Simulation summary

Formula  Space group  Functional  Result
Cu6GeMoS8  F-43m  r2SCAN shifted to the HSE06 gap  zero-frequency electronic refractive index 3.88; ε_∞ 15.0; index of refraction n for 589 nm light 3.14; photon energy hν at the 1 per micron onset of direct absorption 0.88 eV; theoretical optical absorption onset relative to E_g 0.25 eV; photon energy hν at the 10 per micron onset of direct absorption 1.19 eV
α-alane (AlH3)  -  r2SCAN shifted to the HSE06 gap  zero-frequency electronic refractive index 1.98; ε_∞ 3.90; index of refraction n for 589 nm light 2.03; birefringence Δn at long wavelengths 0.024; birefringence at a wavelength of 589 nm 0.028; ν_d 27
MnSc2NpO8  Cmmm  r2SCAN shifted to the HSE06 gap  zero-frequency electronic refractive index 2.33; ε_∞ 5.43; index of refraction n for 589 nm light 2.45; birefringence Δn at long wavelengths 0.333; birefringence at a wavelength of 589 nm 0.391; ν_d 14
Na2Ag2ThS4  C2/m  r2SCAN shifted to the HSE06 gap  zero-frequency electronic refractive index 2.33; ε_∞ 5.45; index of refraction n for 589 nm light 2.48; birefringence Δn at long wavelengths 0.152; birefringence at a wavelength of 589 nm 0.198; photon energy hν at the 1 per micron onset of direct absorption 2.86 eV
Na2S2O6  P-31m  r2SCAN shifted to the HSE06 gap  zero-frequency electronic refractive index 1.59; ε_∞ 2.52; index of refraction n for 589 nm light 1.60; birefringence Δn at long wavelengths 0.010; birefringence at a wavelength of 589 nm 0.017; ν_d 55
Na2NbOF5  Cm  r2SCAN shifted to the HSE06 gap  zero-frequency electronic refractive index 1.55; ε_∞ 2.39; index of refraction n for 589 nm light 1.56; birefringence Δn at long wavelengths 0.159; birefringence at a wavelength of 589 nm 0.171; ν_d 50
Na3SF  Pnma  r2SCAN shifted to the HSE06 gap  zero-frequency electronic refractive index 1.75; ε_∞ 3.06; index of refraction n for 589 nm light 1.80; birefringence Δn at long wavelengths 0.005; birefringence at a wavelength of 589 nm 0.007; ν_d 19
Rb2Ti(BO3)2  R-3m  r2SCAN shifted to the HSE06 gap  zero-frequency electronic refractive index 1.84; ε_∞ 3.37; index of refraction n for 589 nm light 1.88; birefringence Δn at long wavelengths 0.133; birefringence at a wavelength of 589 nm 0.150; ν_d 26